Simulation summary

Formula; System; Functional; Remark; Result
Ga2O3 in the amorphous phase; "Ga atom (bonded to 4 O and 1 H; to 5 O without the defect; 1.93 Å from the defect) at an O vacancy with one H 2.9 Å away (charge -1; as H on metal; the missing O was bonded to 3 Ga; the metals nearest to the vacant site are Ga at 1.3 Å, Ga at 1.6 Å, Ga at 2.6 Å, Ga at 3.5 Å and Ga at 3.5 Å)"; r2SCAN; "such values missed their lab check; a learned potential made the glass; metals trap two of the electrons"; "⁷¹Ga NMR quadrupolar coupling parameter C_Q -20.3 MHz; asymmetry parameter of the nuclear quadrupole interaction 0.37"
amorphous In-Ga oxide (In:Ga = 1:5); "Ga atom (bonded to 4 O; 2.76 Å from the defect) at an O vacancy holding one H (charge -1; as H on metal; the missing O was bonded to 1 In and 2 Ga; nearest metals In at 1.9 Å, Ga at 2.0 Å, Ga at 2.8 Å, Ga at 3.5 Å and Ga at 3.6 Å)"; HSE06 on r2SCAN geometries; "such values missed their lab check; a learned potential made the glass; it may ionize in a larger cell; metals trap two of the electrons, and in HSE06 such forms are almost never as stable as charge +1"; ⁷¹Ga NMR quadrupolar coupling parameter C_Q 20.2 MHz
amorphous Ga-Zn oxide (Ga:Zn = 5:1); "Ga atom (bonded to 5 O; to 4 O without the defect; 3.67 Å from the defect) at an O vacancy (charge 0; the missing O was bonded to 3 Ga; nearest metals Ga at 1.4 Å, Ga at 1.6 Å, Ga at 2.6 Å, Ga at 3.3 Å and Ga at 3.3 Å)"; r2SCAN; "such values missed their lab check; a learned potential made the glass; includes a lasting rearrangement of the glass"; "⁷¹Ga NMR quadrupolar coupling parameter C_Q -19.3 MHz; asymmetry parameter of the nuclear quadrupole interaction 0.70"
amorphous Ga-Zn-O with Ga:Zn = 1:1; Ga atom (bonded to 4 O at 1.84 to 1.92 Å), quenched, defect-free, sample ID 3; HSE06 on r2SCAN geometries; "such values missed their lab check; a learned potential made the glass"; ⁷¹Ga NMR quadrupolar coupling parameter C_Q 13.6 MHz